Calculated properties

formula & symmetry & case & functional & remark & result \\
\hline
tetragonal CdHg₄Se₄Te & I4̄m2 & - & PET-OMat-S (machine-learned potential) & - & bulk modulus 40 GPa \\
Mn2ZnC & R-3m & - & DFT-PBEsol & without LO-TO splitting & top optical phonon 662 cm-1 \\
triclinic Li₃Ta₃O₈N & P1 & distant pair & DFT-r2SCAN & doubtful & theoretical widest gap near the Fermi level 2.134 eV \\
rhombohedral PtCu₆ & R3̄m & Pt-site Au (AuPt), substitution level 1/4 & DFT-PBEsol & - & density of states within about 0.4 eV of the Fermi level 0.305 states/eV per atom \\